Calculated properties

According to HSE06 on r²SCAN+rVV10 geometries, AlN in the flat-layer P6_3/mmc-type hexagonal structure (planarity imposed), 4.17% of cation sites occupied by Nd (fully relaxed, single Al46Nd2N48 SQS) (remark: not checked against measurements; 4f levels left out) has an E_VBM − E_VBM(wurtzite), aligned at the anions of 1.06 eV and a CBM offset from the wurtzite phase with alignment at the anions of 0.21 eV.

According to HSE06 on r²SCAN+rVV10 geometries, zinc blende AlN with Y on 16.7% of the cation sites (stress-free, one quasi-random Al40Y8N48 cell) (remark: not checked against measurements) has an E_VBM − E_VBM(wurtzite), aligned at the anions of 0.04 eV and a CBM offset from the wurtzite phase with alignment at the anions of -0.46 eV.

According to HSE06 on r²SCAN+rVV10 geometries, anion-site P-doped (2.08%) layered hexagonal Al0.67Sc0.33N, constrained flat (fully relaxed, single Al32Sc16PN47 SQS) (remark: not checked against measurements) has an E_VBM − E_VBM(wurtzite), aligned at the anions of 1.08 eV and a CBM offset from the wurtzite phase with alignment at the anions of -0.39 eV.

At the HSE06 on r²SCAN+rVV10 geometries level, rocksalt-structured ZnO with 8.33% of its cation sites taken by Li and 8.33% by B (fully relaxed, single Zn40Li4B4O48 SQS) (remark: not checked against measurements) shows an E_VBM − E_VBM(wurtzite), aligned at the anions of -0.15 eV and a CBM offset from the wurtzite phase with alignment at the anions of 0.24 eV.

At the HSE06 on r²SCAN+rVV10 geometries level, calcium and titanium co-doped Al0.67Sc0.33N, hexagonal BN-like polymorph with planarity enforced, 4.17% and 4.17% of cation sites respectively (fully relaxed, single Al28Sc16Ti2Ca2N48 SQS) (remark: not checked against measurements) shows an E_VBM − E_VBM(wurtzite), aligned at the anions of 1.01 eV and a CBM offset from the wurtzite phase with alignment at the anions of -0.49 eV.

According to HSE06 on r²SCAN+rVV10 geometries, rocksalt-structured Zn0.67Mg0.33O with substitutional In (4.17% of cation sites) and charge-compensating cation vacancies (2.08% of cation sites) (fully relaxed, single Zn29Mg16In2O48 SQS) (remark: not checked against measurements) has an E_VBM − E_VBM(wurtzite), aligned at the anions of 0.07 eV and a CBM offset from the wurtzite phase with alignment at the anions of 0.60 eV.

According to HSE06 on r²SCAN+rVV10 geometries, zinc blende ZnO with Co on 4.17% of the cation sites (stress-free, one quasi-random Zn46Co2O48 cell) (remark: not checked against measurements) has an E_VBM − E_VBM(wurtzite), aligned at the anions of 0.00 eV and a CBM offset from the wurtzite phase with alignment at the anions of -0.11 eV.

According to HSE06 on r²SCAN+rVV10 geometries, rocksalt-structured GaN with 12.5% of its cation sites taken by Mg and 4.17% by W (fully relaxed, single Ga40Mg6W2N48 SQS) (remark: not checked against measurements) has an E_VBM − E_VBM(wurtzite), aligned at the anions of -0.10 eV and a CBM offset from the wurtzite phase with alignment at the anions of -0.13 eV.

According to HSE06 on r²SCAN+rVV10 geometries, layered hexagonal (held flat) AlN with Mg on 8.33% of the cation sites and Ge on 8.33% of the cation sites (stress-free, one quasi-random Al40Mg4Ge4N48 cell) (remark: not checked against measurements) has an E_VBM − E_VBM(wurtzite), aligned at the anions of 0.82 eV and a CBM offset from the wurtzite phase with alignment at the anions of 0.14 eV.

According to HSE06 on r²SCAN+rVV10 geometries, layered hexagonal (held flat) GaN with Li on 2.08% of the cation sites and Ti on 4.17% of the cation sites (stress-free, one quasi-random Ga45Ti2LiN48 cell) (remark: not checked against measurements) has an E_VBM − E_VBM(wurtzite), aligned at the anions of 0.15 eV and a CBM offset from the wurtzite phase with alignment at the anions of 0.00 eV.

According to HSE06 on r²SCAN+rVV10 geometries, zinc blende GaN with Ca on 4.17% of the cation sites and Ge on 4.17% of the cation sites (stress-free, one quasi-random Ga44Ca2Ge2N48 cell) (remark: not checked against measurements) has an E_VBM − E_VBM(wurtzite), aligned at the anions of 0.44 eV and a CBM offset from the wurtzite phase with alignment at the anions of -0.19 eV.